First-principles data

r²SCAN predicts that the (101) surface plane of Sc3Te2Se2 [No. 12] has a surface energy of 0.5 J/m².
r²SCAN, from the optical spectrum gives Y10Sn3Te3 [No. 189] a plasma energy of the free electrons of 2.18 eV.
r²SCAN gives IrO2 [Pa-3] a largest atomic moment of 0.28 μB, a magnetisation of 0.25 T, a size of the spin polarisation at Fermi level of 22 % and a lead of parallel spins over the best other order of 12 meV per magnetic atom.
G0W0 from r²SCAN predicts that BiTiNbO6 [No. 1] has a complexity factor of the electrons by G0W0 of 1, an electron mass by G0W0, in the lightest direction of 0.75 mₑ, an electron mass by G0W0, in the heaviest direction of 2.00 mₑ, an assured complexity factor of the electrons by G0W0 of 1 and an assured density-of-states mass of the electrons by G0W0 of 1.28 mₑ.